{"compound": "CrSI", "space_group": "Pmmn", "method": "r2SCAN+rVV10", "Λ50 at 300 K (phonon BTE, r2SCAN) [nm]": 43.8, "four-phonon scattering fraction for heat-carrying modes at 300 K from the Boltzmann transport equation with r2SCAN [%]": 11.8}
{"compound": "perovskite VMnO₃", "method": "r²SCAN", "Λ50 at 300 K (phonon BTE, r2SCAN) [nm]": 13.2, "four-phonon scattering fraction for heat-carrying modes at 300 K from the Boltzmann transport equation with r2SCAN [%]": 13.0}
{"compound": "Cu2CdGeTe2Se2", "space_group": "Fmm2", "method": "r2SCAN+rVV10", "Λ50 at 300 K (phonon BTE, r2SCAN) [nm]": 101.7, "four-phonon scattering fraction for heat-carrying modes at 300 K from the Boltzmann transport equation with r2SCAN [%]": 17.1}
{"compound": "Cu2CdSnTeSe3", "space_group": "Cm", "method": "r²SCAN", "Λ50 at 300 K (phonon BTE, r2SCAN) [nm]": 130.0, "four-phonon scattering fraction for heat-carrying modes at 300 K from the Boltzmann transport equation with r2SCAN [%]": 16.4}
{"compound": "GaCd₂CuSe₂S₂", "space_group": "Cm", "method": "r2SCAN+rVV10", "Λ50 at 300 K (phonon BTE, r2SCAN) [nm]": 18.9, "four-phonon scattering fraction for heat-carrying modes at 300 K from the Boltzmann transport equation with r2SCAN [%]": 27.5}
{"compound": "HfMgN₂", "space_group": "I4₁/amd", "method": "r²SCAN", "Λ50 at 300 K (phonon BTE, r2SCAN) [nm]": 248.5, "proportion of the scattering of heat-conducting phonons due to four-phonon processes at 300 K with the r²SCAN meta-GGA [%]": 11.38}
{"compound": "Ga₃Ba₃N₅", "space_group": "C2/c", "method": "r²SCAN", "Λ50 at 300 K (phonon BTE, r2SCAN) [nm]": 14.7, "four-phonon scattering fraction for heat-carrying modes at 300 K from the Boltzmann transport equation with r2SCAN [%]": 7.6}
{"compound": "InHgCuTe₃", "space_group": "Cm", "method": "r²SCAN", "Λ50 at 300 K (phonon BTE, r2SCAN) [nm]": 87.1, "four-phonon scattering fraction for heat-carrying modes at 300 K from the Boltzmann transport equation with r2SCAN [%]": 24.5}
{"compound": "MnSmSbO", "space_group": "P4/nmm", "method": "r²SCAN", "Λ50 at 300 K (phonon BTE, r2SCAN) [nm]": 22.8, "four-phonon scattering fraction for heat-carrying modes at 300 K from the Boltzmann transport equation with r2SCAN [%]": 8.5}
{"compound": "HgGd₂O₄", "space_group": "C2/m", "method": "r²SCAN", "Λ50 at 300 K (phonon BTE, r2SCAN) [nm]": 63.0, "four-phonon scattering fraction for heat-carrying modes at 300 K from the Boltzmann transport equation with r2SCAN [%]": 6.4}
{"compound": "ordered Ga₀.₇₅Al₀.₂₅Bi", "space_group": "P4̄3m", "method": "r²SCAN", "Λ50 at 300 K (phonon BTE, r2SCAN) [nm]": 696.0, "four-phonon scattering fraction for heat-carrying modes at 300 K from the Boltzmann transport equation with r2SCAN [%]": 36.6}
{"compound": "Er2GaSe", "space_group": "Cmcm", "method": "r2SCAN+rVV10", "Λ50 at 300 K (phonon BTE, r2SCAN) [nm]": 84.5, "four-phonon scattering fraction for heat-carrying modes at 300 K from the Boltzmann transport equation with r2SCAN [%]": 6.0, "κL enhancement of the isotopically pure crystal over natural abundance at 300 K in r2SCAN with van der Waals interactions [%]": 1.3}